[r2SCAN] Ta (Im-3m), free-standing 1.97 nm diameter [111] nanowire, 48 atoms per repeat, in a competing spin state with moments of up to 0.2 μB that sum to 0.01 μB (remark: not checked against measurements; its moments are unsure; another spin state competes; the k-mesh may miscount a channel): ballistic conductance per cross-sectional area (300 K, current along the wire) = 0.600 ×10¹⁵ S/m²
[HSE06 (relaxed in HSE06) + transition-state theory with r2SCAN prefactors] H_i in a-In-Hf-O (In:Hf = 5:1), 155-atom sample no. 6 (remark: a learned potential made the glass; the activation energy is too high, to judge by measurements on In-Ga-Zn oxides): log10 of the defect's diffusivity in cm²/s (charge +1, at 100 °C) = -21.9, log10 of the defect's diffusivity in cm²/s (charge +1, at 200 °C) = -17.3, log10 of the defect's diffusivity in cm²/s (charge +1, at 300 °C) = -14.2, log10 of the defect's diffusivity in cm²/s (charge +1, at 400 °C) = -12.1
[PBEsol ΔSCF on HSE06 geometries] Al2O3 on Ga-terminated GaAs(001), O atom (bonded to 2 Ga at 1.82 to 1.97 Å and 1 Al at 1.84 Å; 1.8 Å from the defect's centre; 0.3 Å into the amorphous Al2O3 from the interface) at a Ga dangling bond (backed by two As and one O) (charge +1; 0.9 Å into the GaAs from the interface) in a stack (remark: atoms' shifts narrowly missed their lab check; one small model of the interface): core-level O 1s binding-energy shift (relative to the same atom without the defect) = 0.54 eV, initial-state part of the O 1s shift (relative to the same atom without the defect) = 0.72 eV, final-state (screening) part of the O 1s shift (relative to the same atom without the defect) = -0.18 eV
[r2SCAN molecular dynamics] (10-10) surface of wurtzite ZnO, originally clean, then F-substituted (O replaced by 2 F, 4.5 per nm²), recoil ejection of ZnF from the surface, kick along the outward normal to the group ZnF as a whole with ligands that it shared with its neighbours, which has 1 Zn-O, 4 Zn-F and 1 F-Zn bonds to the surface and whose Zn lies 0.88 Å below the highest atom, 1.34 nm² cell at 0 K, one trajectory after a recoil of 7.219 eV, the departing fragment being the kicked atoms with any ligands that hung on them, less any that have broken away (remark: may be off, as the trajectory didn't conserve energy well): kinetic energy of the departing fragment along the normal (at 129.2 fs) = 1.07 eV, kinetic energy of the departing fragment along the normal (at 164.12 fs) = 0.79 eV, kinetic energy of the departing fragment along the normal (at 199.18 fs) = 0.87 eV, kinetic energy of the departing fragment along the normal (at 235.18 fs) = 0.94 eV
[ωB97X-D3(BJ)] gaseous Ta(CH3C(O)O)F4: dipole moment = 3.97 D
[ωB97M-V with measured sublimation enthalpies] reaction Rh(MeCp)(chd)(g) + 6 NH3(g) → Rh(s) + C6H6(g) + 6 HCN(g) + 21/2 H2(g), chd: 1,3-cyclohexadiene (remark: this method missed its lab check): reaction enthalpy at 298 K = 10.18 eV
[ωB97X-D3(BJ)] TS for gas-phase protolytic ligand exchange between HfI4 and (CH3)3CNH2 forming Hf((CH3)3CNH)I3 with release of HI, singlet path: Hf-I distance (breaking bond) = 3.43 Å, Hf-I Mayer bond order (breaking bond) = 0.29, H-N distance (breaking bond) = 1.84 Å, H-N Mayer bond order (breaking bond) = 0.07, Hf-N distance (forming bond) = 2.03 Å, Hf-N Mayer bond order (forming bond) = 1.06
[HSE06] C on Ga's site with added H near the interface of Al2O3 on GaN(0001), 3.3 Å into the GaN from interface 1, the Ga face, (0001), of GaN against Al2O3 (remark: one site in one model; the passivant doesn't stay bonded at the defect): net spin moment (charge state +1) = 1 μB, largest Hirshfeld spin of one atom, on C (charge state +1) = 0.47 μB
[harmonic transition-state theory on RPBE//rev-vdW-DF2] reaction Ir(cod)(Cp)* → Ir(cod)* + (Cp)* on Ir(211) precovered with 7.7 NH per nm², 1.82 nm² cell, cod: 1,5-cyclooctadiene (remark: an adsorbate's ring lies on the surface, and has nearly left its metal; a lower path may have been missed; DFT didn't follow the whole path; may be too fast, as any rise to the separated fragments isn't counted; the reactant is unbound in this method, so this means little): log10 of the forward rate constant in s⁻¹ (200 °C) = 4.5, log10 of the forward rate constant in s⁻¹ (300 °C) = 6.2, log10 of the forward rate constant in s⁻¹ (400 °C) = 7.4
[r2SCAN] 4H-SiC, Si–H defect pair (Si_C–H_i), on the hexagonal site of C, net spin 0 μB at charge +1 and 1 μB at charge 0, in a metastable form at charge +1 (remark: one charge is never the lowest (negative U); one vibration describes it poorly; such values missed their lab check): Huang Rhys factor (charge +1, from the geometry of charge 0) = 11, effective phonon energy (charge +1, along the +1/0 configuration coordinate) = 77 meV, effective phonon energy (charge 0, along the +1/0 configuration coordinate) = 93 meV, emission width at 0 K (hole capture at charge 0) = 0.45 eV
[HSE06] Pt_Se defect in a free-standing InSe monolayer (remark: a hybrid suits the metal reservoir poorly; not checked against measurements): formation energy when neutral (from fcc Pt and solid Se) = 2.11 eV
[HSE06 on r2SCAN geometries] excess Hf atom in non-crystalline Si3N4, mean over cells' lowest sites (remark: not checked against measurements; a learned potential made the glass; the guest binds to a flaw of the glass in some cells): transition level above valence band (+4/+2) = 1.35 eV, transition level above valence band (+2/0) = 1.75 eV
[optB88-vdW//rev-vdW-DF2] reaction Al(Me-amd)* → Al* + Me-amd* on Al/Cu-terminated θ-CuAl2(101), Me-amd: N,N'-dimethylacetamidinate (remark: the same calculation in rev-vdW-DF2 missed its lab check): activation barrier from the adsorbed reactant = 0.55 eV
[PBEsol ΔSCF on r2SCAN+rVV10 geometries] surface-hydroxylated m-HfO2(-111) (2.3 OH_t and 2.3 OH_br per nm²), surface Hf atom (bonded to 6 O, and to O of the adsorbate; 1.6 Å below the adsorbate-free surface's top heavy atom) beside the adsorbed product of the step O-H* + Ir(acac)3 → O-Ir(acac)2* + Hacac, coverage 0.76 per nm² (remark: its lab check passed, but had no case like this; the product may have lower forms; less sure for a transition metal in a compound): core-level Hf 4f7/2 binding-energy shift (relative to the substrate's own line) = 0.10 eV
[r2SCAN] amorphous Ga-Zn-O with Ga:Zn = 1:2, O atom (bonded to 1 Ga and 2 Zn; 3.18 Å from the defect) at interstitial H (charge +1; as a hydroxyl; nearest metals Zn at 2.3 Å, Zn at 2.5 Å, Ga at 2.6 Å, Zn at 2.8 Å and Zn at 2.9 Å) (remark: such values missed their lab check; a learned potential made the glass): quadrupole coupling C_Q of ¹⁷O = 4.86 MHz, field-gradient asymmetry η = 0.40
[HSE06] 2H-AlN, Ti incorporated on the Al sublattice (Ti_Al), net spin 0 μB at charge +1 and 1 μB at charge 0 (remark: such energies were too low in their lab check): vertical emission energy if radiative (electron capture at charge +1) = 1.18 eV, vertical photoionization energy (electron release from charge 0) = 2.91 eV, vertical emission energy if radiative (hole capture at charge 0) = 2.68 eV, vertical photoionization energy (hole release from charge +1) = 4.41 eV
[rev-vdW-DF2 with HSE06 band edges] 3R-MoS2 (R3m), Bi on Mo's site, with the pure elements as reservoirs (remark: not checked against measurements): formation energy with Fermi level in mid gap = 5.97 eV, most stable charge with Fermi level in mid gap = -1 e
[HSE06] wurtzite GaN, Cd–Mn defect pair (Cd_Ga–Mn_Ga), charge 0, spin 3/2, about Cs symmetry, nucleus: Ga with 4 N at 1.89 to 2.01 Å, 3.24 Å from the atom with the most spin, mean of 2 alike: quadrupole coupling eQVzz/h of ⁶⁹Ga = 17.6 MHz, field-gradient asymmetry η = 0.63, net spin on the atom (in its Voronoi cell) = 0.010 electrons, net s spin on the atom (in its PAW sphere) = 0.004 electrons, net p spin on the atom (in its PAW sphere) = 0.007 electrons
[ωB97M-V//r2SCAN+rVV10] fluorine-terminated m-ZrO2(-111) with a F surface density of 18.0 nm⁻², reaction Zr(OiPr)* + F* + iPrOH(g) → Zr(OiPr)2* + HF(g) at a top Zr atom (originally bonded to 6 F; already out on the surface, 6.4 Å from its lattice site), in a rebuilt form of the surface, 1.33 nm² cell (remark: not checked against measurements; includes a rearrangement of the surface; the last uptake includes an O atom's return to its site; the surface has many rebuilt forms, and lower ones may exist; the surface is metastable, as it has a lower form): reaction energy of the ligand's uptake = -0.17 eV
[PBEsol] Hf diffusion along the Σ7 (21-30)[0001] symmetric tilt grain boundary in hcp Ru (remark: the same calculation in r2SCAN missed its lab check): activation energy including any defect formation (along [4-510]) = 5.23 eV
[HSE06] hydrogen interstitial (H_i) in a-InGaZnO4 quenched at a rate of 270 K/ps, Fermi level at the conduction band minimum, against ½H2 (remark: a learned potential made the glass; the activation energy is too high, to judge by measurements): standard deviation over samples of the lowest formation energy plus long-range migration barrier (charge +1) = 0.17 eV
[PBEsol ΔSCF on r2SCAN+rVV10 geometries] hydroxylated hexagonal La2O3(0001), with 10.0 OH per nm², surface O atom (bonded to H and 2 La; accepting an H bond from O; 0.2 Å above the adsorbate-free surface's top heavy atom) beside intact adsorbed MeOH, coverage 0.83 per nm² (remark: its lab check passed, but had no case like this; one of several forms of this termination; the surface is metastable, as it has a lower form; a bond of the surface opens; a little less sure, as it converged slowly): core-level O 1s binding energy (from the vacuum level of the adsorbate-free surface, calibrated to one measured line) = 534.92 eV
[HSE06-D3(BJ)//r2SCAN+rVV10] clean GaP(110), neutral As atom on P's site, 1.25 nm² cell (remark: r2SCAN+rVV10 missed its lab check): segregation energy from the sixth atomic layer to the top atomic layer (negative if favourable) = -0.24 eV, segregation energy from the sixth atomic layer to the second atomic layer (negative if favourable) = 0.00 eV, segregation energy from the sixth atomic layer to the third atomic layer (negative if favourable) = -0.03 eV, segregation energy from the sixth atomic layer to the fourth atomic layer (negative if favourable) = 0.00 eV
[LAK on r2SCAN geometries] amorphous indium gallium zinc oxide with an atomic ratio of In:Ga:Zn = 1:3:6, O atom (bonded to 2 Ga and 1 Zn; 3.25 Å from the defect) at an O vacancy (charge 0; the missing O was bonded to 1 Ga and 3 Zn; nearest metals Zn at 1.5 Å, Ga at 2.2 Å, Zn at 2.4 Å, Zn at 2.6 Å and Ga at 3.1 Å) (remark: such values missed their lab check; a learned potential made the glass; it may ionize in a larger cell): quadrupole coupling C_Q of ¹⁷O = 5.76 MHz